Computed values

the gas-phase dissociation GeCl3(OSiMe3) → GeCl2(OSiMe3) + Cl was studied in PBE0-D3(BJ)//ωB97X-D3(BJ) (remark: not checked against measurements), where its bond cleavage energy at 0 K equals 3.84 eV.